Calculated properties

elementary step AlHF$_{2}$* → AlF$_{2}$* + H* at the Al/Ir-terminated (110) surface of IrAl
functional: harmonic transition-state theory on optB88-vdW//rev-vdW-DF2
remark: the same calculation in rev-vdW-DF2 missed its lab check on barriers; a bond is so stretched that an adsorbate may be little more than its pieces
log10 of the forward rate constant in s⁻¹ at 200 °C: 11.4
log10 of the forward rate constant in s⁻¹ at 300 °C: 11.7
log10 of the forward rate constant in s⁻¹ at 400 °C: 12.0

bond scission of adsorbed CH$_{3}$NC(CH$_{3}$)NCH$_{2}$ that gives CH$_{3}$NC(CH$_{3}$)NCH* and H* on rhodium (111)
functional: harmonic transition-state theory on optB88-vdW//rev-vdW-DF2
remark: the same calculation in rev-vdW-DF2 missed its lab check on barriers
log10 of the forward rate constant in s⁻¹ at 200 °C: 6.4
log10 of the forward rate constant in s⁻¹ at 300 °C: 7.6
log10 of the forward rate constant in s⁻¹ at 400 °C: 8.4
base-10 logarithm of the per-site reverse rate constant in s⁻¹ at 300 °C and unit coverages: 7.1
log10 of the reactive sticking probability at 300 °C: 0.0

the reaction CH3C(CH3)N* → CH3C(CH2)N* + H* on Al-terminated Al3Ta(110)
functional: harmonic transition-state theory on rev-vdW-DF2
remark: this method missed its lab check on barriers
log10 of the forward rate constant in s⁻¹ at 200 °C: 2.1
log10 of the forward rate constant in s⁻¹ at 300 °C: 3.8
log10 of the forward rate constant in s⁻¹ at 400 °C: 5.0
base-10 logarithm of the per-site reverse rate constant in s⁻¹ at 300 °C and unit coverages: 9.4

reaction Sc(CH3C(CH2)CH3)Cp2* → ScCp2* + CH3C(CH2)CH3* on Al/Sc-terminated Al3Sc(111)
functional: harmonic transition-state theory on rev-vdW-DF2
remark: this method missed its lab check on barriers; the path may rise further; only an estimate, as no saddle converged
log10 of the forward rate constant in s⁻¹ at 200 °C: 11.8
log10 of the forward rate constant in s⁻¹ at 300 °C: 11.9
log10 of the forward rate constant in s⁻¹ at 400 °C: 11.9
base-10 logarithm of the per-site reverse rate constant in s⁻¹ at 300 °C and unit coverages: 6.2